When zinc blende Zn0.67Mg0.33O with Sn on 2.08% of the cation sites and compensating vacancies on 2.08% of the cation sites (stress-free, one quasi-random Zn30Mg16SnO48 cell) is calculated with r2SCAN+rVV10, the cell volume divided by the number of cation sites is 23.61 Å³.

We ran r2SCAN+rVV10 on Hf0.5Zr0.5O2:(Ga,Ta) in the polar Pca2₁ phase, on 12.5% and 12.5% of cation sites respectively (cell relaxed to zero stress, single Hf12Zr12Ga4Ta4O64 SQS, all units switched together through Pbcm, oxygen penetrating the cation planes) and found that its volume per cation at the transition state is 31.91 Å³ and its calculated band gap (at the transition state) is 3.97 eV.

When P42/nmc-phase ZrO2 with 12.5% Si on the cation sublattice, dopants filling neighbouring cation planes one by one, the planes normal to the b axis of the polar phase (supercell of Zr28Si4O64, σij = 0 for all components) is calculated with r2SCAN+rVV10, the cell volume divided by the number of cation sites is 32.57 Å³.

We ran r2SCAN+rVV10 on the tetragonal (P42/nmc) phase of ZrO2 doped with La on 12.5% of cation sites, with 3.12% of the O sites vacant for charge compensation (epitaxially strained to the (001) plane of the polar phase at +2% biaxial strain, in its own lowest-energy orientation, single Zr28La4O62 SQS) (remark: the tetragonal cell is distorted, and is tetragonal only on average) and found that its cell volume divided by the number of cation sites is 35.99 Å³ and its average in-plane stress (positive = tensile, negative = compressive) is 6.4 GPa.

We ran r2SCAN+rVV10 on polar o-HfO2 with 3.12% of the cations replaced by Mg and 1.56% of the O sites left vacant as compensation ((001) film, εxx = εyy = -3%, single SQS cell (Hf31MgO63), lowest unconstrained switching pathway found, 32 f.u. switched) and found that its volume per cation at the transition state is 31.89 Å³ and its calculated band gap (at the transition state) is 4.36 eV.

We ran r2SCAN+rVV10 on wurtzite AlN with Lu on 16.7% of the cation sites ((0001) film at +1% biaxial strain, one quasi-random Al40Lu8N48 cell, uniform polarization reversal through the layered hexagonal structure) and found that its volume per cation at the transition state is 20.48 Å³, its c/a ratio in the transition-state geometry is 1.392 and its calculated band gap (at the transition state) is 2.58 eV.

When wurtzite Al0.67Sc0.33N with La on 8.33% of the cation sites ((0001) film at -2% biaxial strain, one quasi-random Al28Sc16La4N48 cell, lowest unconstrained path found for polarization reversal in 48 formula units) is calculated with r2SCAN+rVV10, the volume per cation at the transition state is 24.44 Å³, the c/a ratio in the transition-state geometry is 1.625 and the calculated band gap (at the transition state) is 2.80 eV.

When Y-doped antipolar orthorhombic Pbca Hf0.5Zr0.5O2 with 6.25% Y on the cation sites and 1.56% charge-compensating O vacancies on the O sites (epitaxially strained to the (111) plane of the polar phase at +3% biaxial strain, in its own lowest-energy orientation, single Hf15Zr15Y2O63 SQS) is calculated with r2SCAN+rVV10, the cell volume divided by the number of cation sites is 34.80 Å³ and the average in-plane stress (positive = tensile, negative = compressive) is 9.7 GPa.

When tetragonal (P42/nmc) Hf0.5Zr0.5O2 with La on 12.5% of the cation sites, Si on 6.25% of the cation sites and compensating vacancies on 3.12% of the O sites (stress-free, one quasi-random Hf13Zr13La4Si2O62 cell) is calculated with r2SCAN+rVV10 (remark: the tetragonal cell is distorted, and is tetragonal only on average), the cell volume divided by the number of cation sites is 34.57 Å³.

When ZrO2:(La,Nb) in the polar Pca2₁ phase, on 6.25% and 6.25% of cation sites respectively (σ = 0, Zr28La2Nb2O64 SQS (one configuration), lowest path found for P reversal of 32 f.u., no constraint on the path) is calculated with r2SCAN+rVV10, the volume per cation at the transition state is 34.64 Å³ and the calculated band gap (at the transition state) is 3.72 eV.

When Ti-doped zinc-blende Al0.75Sc0.25N (18.8% of cation sites) with 6.25% compensating cation vacancies (fully relaxed Al24Sc12Ti9N48 supercell, one special quasi-random structure) is calculated with r2SCAN+rVV10, the cell volume divided by the number of cation sites is 23.29 Å³.

When Er-doped m-HfO2 (P21/c), 6.25 cat% Er, with 1.56% compensating O vacancies (epitaxially strained to the (001) plane of the polar phase at 0% biaxial strain, in its own lowest-energy orientation, single Hf30Er2O63 SQS) is calculated with r2SCAN+rVV10, the cell volume divided by the number of cation sites is 34.41 Å³ and the average in-plane stress (positive = tensile, negative = compressive) is -1.1 GPa.

When indium-doped zinc blende Al0.83Sc0.17N, 16.7 at.% on the cation sublattice (fully relaxed Al32Sc8In8N48 supercell, one special quasi-random structure) is calculated with r2SCAN+rVV10, the cell volume divided by the number of cation sites is 23.51 Å³.

We ran r2SCAN+rVV10 on layered hexagonal ZnO with buckling suppressed by constraint (variable-cell relaxation to zero stress) and found that its cell volume divided by the number of cation sites is 22.41 Å³ and its c-to-a ratio is 1.303.

When planar-constrained hexagonal h-GaN with 29.2% of the cations replaced by Sc (fully relaxed Ga34Sc14N48 supercell, one special quasi-random structure) is calculated with r2SCAN+rVV10, the cell volume divided by the number of cation sites is 23.23 Å³ and the c-to-a ratio is 1.326.

We ran r2SCAN+rVV10 on polar o-Hf0.5Zr0.5O2 with 6.25% of the cations replaced by Sc and 1.56% of the O sites left vacant as compensation ((001) thin film, in-plane biaxial strain -1%, one Hf15Zr15Sc2O63 quasirandom supercell, homogeneous ferroelectric switching along the Pbcm path in which O²⁻ penetrates the cation planes) and found that its volume per cation at the transition state is 32.62 Å³ and its calculated band gap (at the transition state) is 3.77 eV.

We ran r2SCAN+rVV10 on Al0.67Sc0.33N in the NaCl (B1) structure containing 16.7% boron on the metal sites (fully relaxed Al24Sc16B8N48 supercell, one special quasi-random structure) and found that its cell volume divided by the number of cation sites is 19.17 Å³.

When polar orthorhombic (Pca2_1) HfO2, Si on 3.12% of cation sites, uncompensated O vacancies on 1.56% of O sites (at zero stress, one Hf31SiO63 SQS realization, spatially uniform switching, roles of polar and spacer layers exchanged) is calculated with r2SCAN+rVV10 (remark: another path to the same state is lower), the volume per cation at the transition state is 34.72 Å³ and the calculated band gap (at the transition state) is 2.06 eV.

When polar o-ZrO2 with 3.12% of the cations replaced by Sr and 1.56% of the O sites left vacant as compensation ((001) thin film, in-plane biaxial strain +3%, one Zr31SrO63 quasirandom supercell, homogeneous ferroelectric switching along the polar/spacer layer-exchange path) is calculated with r2SCAN+rVV10, the volume per cation at the transition state is 35.80 Å³ and the calculated band gap (at the transition state) is 3.92 eV.

When polar orthorhombic (Pca21) Hf0.5Zr0.5O2 with Ce on 3.12% of the cation sites (stress-free, one quasi-random Zr16Hf15CeO64 cell, lowest unconstrained path found for polarization reversal in 32 formula units) is calculated with r2SCAN+rVV10, the volume per cation at the transition state is 33.78 Å³ and the calculated band gap (at the transition state) is 2.62 eV.

When ZrO2, antipolar o-phase (Pbca), Sn on 6.25% of cation sites, 3.12% of O sites vacant and uncompensated (fully relaxed Zr30Sn2O62 supercell, one special quasi-random structure) is calculated with r2SCAN+rVV10, the cell volume divided by the number of cation sites is 33.70 Å³.

When the tetragonal (P42/nmc) phase of HfO2 doped with Gd on 6.25% of cation sites, with 1.56% of the O sites vacant for charge compensation (epitaxially strained to the (001) plane of the polar phase at -1% biaxial strain, in its own lowest-energy orientation, single Hf30Gd2O63 SQS) is calculated with r2SCAN+rVV10 (remark: the tetragonal cell is distorted, and is tetragonal only on average; the atoms moved further after the cell was relaxed, which leaves some stress), the cell volume divided by the number of cation sites is 33.04 Å³ and the average in-plane stress (positive = tensile, negative = compressive) is -3.6 GPa.

When wurtzite GaN with Lu on 33.3% of the cation sites ((0001) film at -1% biaxial strain, one quasi-random Ga32Lu16N48 cell) is calculated with r2SCAN+rVV10, the cell volume divided by the number of cation sites is 25.45 Å³, the c-to-a ratio is 1.600, the average internal parameter u is 0.3828 and the average in-plane stress (positive = tensile, negative = compressive) is -2.7 GPa.

We ran r2SCAN+rVV10 on wurtzite Al0.67Sc0.33N with Y on 16.7% of the cation sites ((0001) film at +2% biaxial strain, one quasi-random Al24Sc16Y8N48 cell) and found that its cell volume divided by the number of cation sites is 25.31 Å³, its c-to-a ratio is 1.396, its average internal parameter u is 0.4253 and its average in-plane stress (positive = tensile, negative = compressive) is 3.9 GPa.